gallium arsenide (space group F-43m), Te replacing As at a full screw dislocation, Burgers vector 1/2⟨110⟩, line along ⟨110⟩, core structure: glide set, reconstructed with a double period, one defect per 16.0 Å of line; r2SCAN meta-GGA; Te nearest-neighbour distance at the dislocation core (q = +1) 2.67 Å; Loewdin partial charge of the tellurium atom at the dislocation core, for overall defect charge +1 0.23 e; distance from the dislocation core center to the most stable site, q = +1 3.1 Å; Voronoi excess volume, before segregation, of its most favourable core site at charge +1 5.4 %